Calculated properties

With r2SCAN meta-GGA, we obtain for the 197Au Mössbauer spectrum of Au2 In3 (P6<sub>3</sub>/mmc) a quadrupole splitting (Au) of -1.33 mm/s, a field gradient Vzz (Au) of -12.5 ×10²¹ V/m² and a field gradient's asymmetry (Au) of 0.00.

With r2SCAN+U, we obtain for Eu1 Ge1 Pd2 (Pnma) a Curie Weiss temperature of 7.8 K.

With G0W0@r2SCAN, plus r2SCAN's shift by spin-orbit coupling, we obtain for hexagonal La<sub>2</sub>O<sub>2</sub>S (geometry optimized with r2SCAN) a theoretical band gap of 4.54 eV.

With HSE06 + SOC, we obtain for holes in scrutinyite-type SnO<sub>2</sub> a Seebeck coefficient at 600 K (doping 1e+18 per cm³) of 902 μV/K, a Seebeck coefficient at 600 K (doping 1e+19 per cm³) of 703 μV/K, a Seebeck coefficient at 600 K (doping 1e+20 per cm³) of 505 μV/K and a Seebeck coefficient at 600 K (doping 1e+21 per cm³) of 308 μV/K.

With r2SCAN+rVV10 with HSE06 band edges, we obtain for BAs (110) covered by BiSe<sub>2</sub> (100) a valence offset (film less substrate) of 0.04 eV and a conduction offset (film less substrate) of -1.01 eV.

With HSE06 + SOC, we obtain for holes in Ba1 N1 Nb1 O2 (P4mm) a Seebeck coefficient at 300 K (doping 1e+18 per cm³) of 711 μV/K, a Seebeck coefficient at 300 K (doping 1e+19 per cm³) of 514 μV/K, a Seebeck coefficient at 300 K (doping 1e+20 per cm³) of 331 μV/K and a Seebeck coefficient at 300 K (doping 1e+21 per cm³) of 187 μV/K.

With HSE06 + SOC, we obtain for electrons in Al1 B2 La1 O6 (R-3) a highest power factor over relaxation time (300 K) of 27 ×10¹⁰ W/(m K² s) and a highest power factor over relaxation time (900 K) of 46 ×10¹⁰ W/(m K² s).

Calculations on Cr2 Te4 Ti1 (C2/m) with r2SCAN + SOC yield an orbital moments (spins along [1 0 0.73], Cr) of 0.020 μB, an orbital moments (spins along [1 0 0.73], Ti) of -0.046 μB and an orbital moments (spins along b, Cr) of 0.022 μB.

Calculations on Ga1 Ni2 Pt8 (C2/m) with r2SCAN + SOC yield an orbital moments (spins along b, Ni) of 0.008 μB and an orbital moments (spins along [1 0 0.56], Ni) of 0.019 μB.

Calculations on Al1 Au1 La4 (P2<sub>1</sub>/m) with r2SCAN meta-GGA yield a field gradient Vzz (Au) of 32.2 ×10²¹ V/m², a field gradient's asymmetry (Au) of 0.48, a quadrupole coupling size (Au) of 426 MHz and a highest NQR line (Au) of 221 MHz.

With r2SCAN meta-GGA, we obtain for Ba4 Cr1 Nb3 O12 (Im-3m) a Curie temperature of 435 K, a mean field temperature of 509 K and a Curie Weiss temperature of 509 K.

Calculations on a W dopant on an Y site (W<sub>Y</sub>) in Y<sub>3</sub>Al<sub>5</sub>O<sub>12</sub> garnet with r2SCAN with HSE06 band edges yield a transition level above valence band (+3/+2) of 1.69 eV, a transition level below conduction band (+3/+2) of 4.56 eV, a transition level above valence band (+2/+1) of 3.06 eV, a transition level below conduction band (+2/+1) of 3.19 eV, a transition level above valence band (+1/0) of 4.77 eV and a transition level below conduction band (+1/0) of 1.49 eV.